- AlN in the flat-layer P6_3/mmc-type hexagonal structure (planarity imposed), 33.3% of cation sites occupied by Gd, clamped to the wurtzite phase's (0001) plane at 0% biaxial strain, one quasi-random Al32Gd16N48 cell: PBEsol (remark: not checked against measurements) lattice parameter a 3.354 angstrom, c 5.010 angstrom
- tungsten trioxide (WO3) (P2_1/c), phosphorus dopant on a tungsten site (P_W): DD-RSH-CAM (remark: this method missed its lab check) triple donor level (3+/2+) above Ev 1.55 eV, triple donor level (3+/2+) below Ec 2.34 eV, transition level (2+/-) above Ev 2.45 eV, transition level (2+/-) below Ec 1.44 eV
- 4H-silicon carbide, silicon interstitial (Si_i), 4H polytype, charge -1, spin 1/2, about C1 symmetry, nucleus: Si with 4 C at 1.82 to 1.91 Å and 1 Si at 2.48 Å, 2.48 Å from the atom with the most spin: PBEsol on HSE06 geometries (remark: this charge is never the stable one) atomic spin population (Voronoi partitioning) 0.035 electrons
- non-crystalline In–Ga–Zn oxide with [In]:[Ga]:[Zn] = 5:1:3, O atom (bonded to 4 In; 3.46 Å from the defect) at an O vacancy (charge 0; the missing O was bonded to 2 In, 1 Ga and 1 Zn; nearest metals Ga at 1.8 Å, In at 2.1 Å, In at 2.1 Å, Zn at 2.5 Å and Ga at 3.5 Å): HSE06 on r²SCAN geometries (remark: such values missed their lab check; a learned potential made the glass) C_Q(¹⁷O) -2.26 MHz
- unimolecular decomposition RhH(PF3)⁻ → PF3 + RhH⁻ in vacuum: ωB97M-V//ωB97X-D3(BJ) (remark: not checked against measurements) energy change on dissociation at 0 K 2.62 eV
- wurtzite ZnO (P63mc), C on O's site, charge 0, spin 1, about C1 symmetry, nucleus: Zn with 3 O at 1.96 to 2.01 Å and 1 C at 2.01 Å, 2.01 Å from the atom with the most spin: DD-PBE0 on HSE06 geometries ⁶⁷Zn electric quadrupole coupling e²qQ/h 5.95 MHz, atomic spin population (Voronoi partitioning) 0.090 electrons
- amorphous HfO2 with 6.7 OH per nm², reaction O-H* + Hf(NMe2)4 → O-Hf(NMe2)3* + HNMe2 (Hf(NMe2)4 = tetrakis(dimethylamido)hafnium) at a full inhibitor layer of 2,2,6,6-tetramethyl-3,5-heptanedione (enol) (bound by Hthd + OH* → C11H19O2* + H2O; 1.7 per nm²), 1.19 nm² cell: r²SCAN+rVV10 (remark: not checked against measurements; a surface atom is drawn up, over an unknown barrier; an unconfirmed saddle; one patch of a glass that a learned potential made) apparent barrier (transition state vs. separated reactants) 1.18 eV, activation barrier relative to the adsorbed state 1.83 eV, transition-state destabilization by the inhibitor (positive if raised), inhibited minus uninhibited surface at their respective best sites 3.24 eV
- addition channel of the gas-phase CrO2Cl2 + H2 reaction leading to Cr(OH)2Cl2: transition-state theory with Eckart tunneling on PW6B95-D3(BJ)//ωB97X-D3(BJ) (remark: not checked against measurements; needs a change of spin, so may be far slower; may be far slower at low pressure; a path in another spin may be far faster) log10 of the high-pressure rate constant k∞ (cm³ molecule⁻¹ s⁻¹) on the singlet potential energy surface at T = 100 °C -29.1, log10 of the high-pressure rate constant k∞ (cm³ molecule⁻¹ s⁻¹) on the singlet potential energy surface at T = 200 °C -25.9, log10 of the high-pressure rate constant k∞ (cm³ molecule⁻¹ s⁻¹) on the singlet potential energy surface at T = 300 °C -23.6, log10 of the high-pressure rate constant k∞ (cm³ molecule⁻¹ s⁻¹) on the singlet potential energy surface at T = 400 °C -22.0
- overall reaction TaCl5 (g) + 5 AlI3 (g) → Ta (s) + 5 AlClI2 (g) + 5/2 I2 (g): r²SCAN+rVV10//rev-vdW-DF2 (remark: this method missed its lab check, putting depositions too far uphill) E_elec(products) − E_elec(reactants) 3.99 eV, ΔrG at 200 °C, pi = 1 bar for every gas 2.83 eV, ΔrG at 300 °C, pi = 1 bar for every gas 2.61 eV, ΔrG at 400 °C, pi = 1 bar for every gas 2.37 eV
- InGaZnO4 (P2/m), Sb on Ga's site, Ga and Zn ordered in rows, charge +1, spin 1/2, about Cs symmetry, nucleus: O with 1 Ga at 1.91 Å, 2 Zn at 2.06 Å and 1 Sb at 2.15 Å, 2.15 Å from the atom with the most spin: r²SCAN on HSE06 geometries (remark: this charge is never the stable one; in a test radical the isotropic part was over 25% off the all-electron value) isotropic part of the ¹⁷O hyperfine tensor -72.2 MHz, ¹⁷O dipolar hyperfine coupling T (A∥ = a_iso + 2T) -10.0 MHz
- H-adsorbed InP(110) (θ = 8.2 H/nm², initially adsorbate-free surface), 1.47 nm² cell: HSE06//r²SCAN+rVV10 (remark: r2SCAN+rVV10 missed its lab check on level shifts) change in vacuum level on surface modification, aligned to the potential in the slab interior -0.14 eV
- the reaction C2H4* → CH2CH* + H* on Cu(111): RPBE//rev-vdW-DF2 (remark: the reactant is unbound in this method, so this means little) activation energy (Ea) relative to the adsorbed reactant state 1.57 eV
- H-covered Si(001)-2×1 with unrebonded SB steps, reaction PH3(g) + H* → PH2* + H2(g) (exchange with a surface group; the two bonds swap partners) at a surface Si atom at a step's edge, 4.73 nm² cell: rev-vdW-DF2//r²SCAN+rVV10 (remark: not checked against measurements) Ea from the adsorbed state 2.15 eV, apparent activation energy (TS relative to the separated reactants) 1.93 eV, reverse reaction barrier relative to the adsorbed product state 2.08 eV, maximum uphill energy along the full pathway through desorption, from any state to any later one 2.15 eV
- Cu impurity in the bcc-Mo Σ3(110) twist GB, substituting on the most compressed Mo site, one solute atom per 0.84 nm²: r2SCAN (remark: this method missed its lab check) segregation energy from substitutional solution in bulk molybdenum (negative when the solute is bound) 0.08 eV
- Mn–Co pair (neutral atoms, isolated), lowest electronic state found, spin-unrestricted: scalar-relativistic MP2 (remark: unlike r2SCAN's) 2M_S at R = 0.25 Å 2, 2M_S at R = 0.35 Å 0.00, 2M_S at R = 0.9 Å 4, 2M_S at R = 1.2 Å 0.00, 2M_S at R = 1.3 Å 0.00, 2M_S at R = 2 Å 8
- amorphous SiO2 surface with an OH density of 4.1 nm⁻², reaction O-H* + Ru(PhEt)(Et-chd) → O-Ru(PhEt)(Et-chd·H)* (Ru(PhEt)(Et-chd) = (1-ethyl-1,4-cyclohexadiene)(ethylbenzene)ruthenium), 1.45 nm² cell: optB88-vdW//r²SCAN+rVV10 (remark: r2SCAN+rVV10 missed its lab check on barriers; a higher saddle may lie on the way; a lower path may exist; an approximate top, which may be no true saddle; one patch of a glass that a learned potential made; the adsorbed and transition states count from slightly different forms of the surface; the slab has a lower form) activation barrier relative to the adsorbed state 0.38 eV
- gas-phase reaction BCl2(NHtBu) → BCl2(NH2) + Me2C=CH2: PBE0-D3(BJ) transition-state imaginary wavenumber (magnitude) 1241 cm-1, transition-state C-H bond length (bond being broken) 1.205 angstrom, transition-state N-C bond length (bond being broken) 2.448 angstrom, transition-state N-H bond length (bond being formed) 1.669 angstrom
- gaseous ReCl4: ωB97M-V//PBE0-D3(BJ) (remark: a ground state's spin is unsure) energy of the doublet relative to the quartet 18.1 kJ/mol
- aqueous conversion of [Zn(C3H2O4)2(H2O)]²⁻ (trigonal bipyramidal, singlet, ligand bound by 4 carboxyl O) to [Zn(C3H2O4)2(H2O)2]²⁻ (trigonal bipyramidal, singlet, ligand bound by 3 carboxyl O), balanced by liquid water; ligand, in any protonation state: malonate: PBE0-D3(BJ)/SMD//B3LYP-D4 with no outer waters (remark: not checked against measurements) standard free energy change ΔG° at 25 °C 15.0 kJ mol⁻¹
- aqueous [Cd(C3H4N2)(H2O)5]²⁺, octahedral, singlet, ligand bound by 1 ring N, protonated at ring N; ligand, in any protonation state: imidazole: B3LYP-D4/C-PCM with no outer waters Cd–N(ring) bond length 2.234 angstrom, shortest Cd–OH2 bond length 2.350 angstrom, maximum Cd–O distance to coordinated water 2.382 angstrom
- 2H-tungsten disulfide, chlorine-nitrogen pair (Cl_S–N_S), 2H polytype, at the measured lattice, charge 0, atom: N with 3 W at 2.00 to 2.01 Å, part of the defect: HSE06 ΔSCF on r²SCAN geometries (remark: such values missed their lab check) N 1s binding energy minus that of nitrogen substituting for sulfur in charge state -1 0.72 eV
- bare Ru(0001), reaction Ru(dmbd)(CO)3 → Ru(dmbd)(CO)2* + CO* (Ru(dmbd)(CO)3 = tricarbonyl(2,3-dimethylbutadiene)ruthenium) at a full inhibitor layer of bis(dimethylamino)dimethylsilane (bound by SiMe2(NMe2)2 → SiC6H17N2* + ½ H2; 1.9 per nm²), 1.57 nm² cell, gas at 10 Pa: transition-state theory on rev-vdW-DF2//r²SCAN+rVV10 (remark: not checked against measurements; from a constrained structure, not a true saddle; the inhibitors move aside, over an unknown barrier; the top may be a constrained point on the way into the layer; with estimated vibrations) log10 of net reaction events per site per second at 150 °C, disregarding competing reactions -15.6, log10 of net reaction events per site per second at 250 °C, disregarding competing reactions -13.1, log10 of net reaction events per site per second at 350 °C, disregarding competing reactions -11.4
- (10-14) NiCl2, ligand transfer Cl* + HI → I* + HCl, which hands I to a top Ni atom (originally bonded to 5 Cl), 1.44 nm² cell: transition-state theory on HSE06-D3(BJ)//r²SCAN+rVV10 (remark: r2SCAN+rVV10 missed its lab check on barriers; the saddle may be that of another motion) log10 of the reaction rate per free site (s⁻¹) from the gas at 1 Torr and 150 °C -5.1, log10 of the reaction rate per free site (s⁻¹) from the gas at 1 Torr and 250 °C -3.7, log10 of the reaction rate per free site (s⁻¹) from the gas at 1 Torr and 350 °C -2.7, log10 of the rate coefficient in s⁻¹ for crossing the activation barrier from the adsorbed state, 150 °C -0.2, log10 of the rate coefficient in s⁻¹ for crossing the activation barrier from the adsorbed state, 250 °C 2.1, log10 of the rate coefficient in s⁻¹ for crossing the activation barrier from the adsorbed state, 350 °C 3.6
- Rh(CH2CHCH2)(CH2CHCH)* → Rh(CH2CHCH2)* + CH2CHCH* on Rh(211): optB88-vdW//rev-vdW-DF2 (remark: the same calculation in rev-vdW-DF2 missed its lab check; the saddle has no imaginary mode on a rigid slab) activation energy (Ea) relative to the adsorbed reactant state 0.18 eV